First-principles data

formula & functional & d$_{min}$(adatom–Rh) at the lowest-energy adsorption site [Å] & z$_{ad}$ − z$_{top}$(clean) at the lowest-energy site [Å] & Bader charge at the preferred adsorption site [e] & Hirshfeld spin moment (absolute value) of the adsorbed atom at its global-minimum adsorption site [μB] \\
\hline
O monomer on Rh(110) & DFT (PBEsol) & 1.86 & 1.33 & -0.70 & 0.00 \\